amorphous mixed oxide of indium, gallium and zinc in the atomic proportions 3:1:1, O atom (of a hydroxyl; neighbours In at 2.17 Å (which has 5 O), In at 2.37 Å (6 O), In at 2.55 Å (6 O); H at 0.993 Å; 0.99 Å from the defect) at interstitial H (charge +1; as a hydroxyl; nearest metals In at 2.4 Å, Zn at 2.6 Å, In at 2.6 Å, In at 2.9 Å and Ga at 3.0 Å); HSE06 ΔSCF on r2SCAN geometries (remark: a learned potential made the glass; without the cell's charged background, about 0.2 eV higher per unit of positive charge); O 1s chemical shift in binding energy, referenced to the average of all O sites in the defect-free film 1.25 eV